{"compound": "SrCa5", "space_group": "C2/m, no. 12", "method": "PBE", "DOS near E_F (about ±0.4 eV) [states/eV per atom]": 1.218}
{"compound": "Hf2NbCN2", "space_group": "Pmm2", "system": "O substituting for N (site 3 of 4), 25% O", "method": "r²SCAN", "remark": "doubtful: the average over energy may be far from the value at the Fermi level itself, and can even change the other way", "DOS near E_F (about ±0.4 eV) [states/eV per atom]": 0.305}
{"compound": "RbBa3", "space_group": "P6_3/mmc, no. 194", "method": "LDA", "DOS near E_F (about ±0.4 eV) [states/eV per atom]": 1.567}
{"compound": "InGa2SbAs2", "space_group": "P3m1, no. 156", "system": "neutral Ga-on-As antisite defect (next to 3 Ga and 1 In), simulation box of 24 atoms", "method": "LDA", "DOS near E_F (about ±0.4 eV) [states/eV per atom]": 0.224}
{"compound": "orthorhombic NiGe", "space_group": "Pnma", "system": "(010) surface, 5.2 Å film", "method": "PBE+rVV10L", "DOS near E_F (about ±0.4 eV) [states/eV per atom]": 0.575}
{"compound": "InAuSn8", "space_group": "C222, no. 21", "method": "r²SCAN", "DOS near E_F (about ±0.4 eV) [states/eV per atom]": 0.395}
{"compound": "TaWTe4", "space_group": "P-6m2", "method": "revTPSS", "remark": "doubtful: the average over energy may be far from the value at the Fermi level itself, and can even change the other way", "DOS near E_F (about ±0.4 eV) [states/eV per atom]": 0.438}
{"compound": "HfTiSe2Te2", "space_group": "P2/m, no. 10", "system": "Br incorporated on the Se sublattice, 1 out of 8", "method": "PBE+D3(BJ)", "DOS near E_F (about ±0.4 eV) [states/eV per atom]": 0.357}
{"compound": "CuAl6", "space_group": "C2/m, no. 12", "method": "PBE", "DOS near E_F (about ±0.4 eV) [states/eV per atom]": 0.391}
{"compound": "MoCoAl10", "space_group": "R-3", "system": "Ga substituting for Co, 1 in 4", "method": "LDA", "DOS near E_F (about ±0.4 eV) [states/eV per atom]": 0.467}
{"compound": "MoN", "space_group": "P6_3/mmc, no. 194", "method": "PBE+SOC", "DOS near E_F (about ±0.4 eV) [states/eV per atom]": 0.420}
{"compound": "PdZnAl4", "space_group": "R-3m, no. 166", "system": "In incorporated on the Zn sublattice, 1 out of 4", "method": "PBEsol", "DOS near E_F (about ±0.4 eV) [states/eV per atom]": 0.307}